Crystal; Symmetry; Functional; Theoretical electronic band gap [eV]
KNbSe2; Cm, #8; HSE06; 1.33
HfTi2O6; P-31m, #162; HSE06; 4.26
HfSn2O4; P42/mbc; HSE06; 2.67
PdS2O7; Cmcm, #63; GW (G₀W₀@r²SCAN); 3.11
In2Ga2O3(AsO4)2; P321, #150; HSE06; 2.72
Na4Cu6Cd2As4S13; I-42m, #121; HSE06; 2.34
Zr4Pb3C2; P-6m2, #187; r2SCAN; 0.00
AgAuSe; P2_1/m, #11; HSE06; 0.18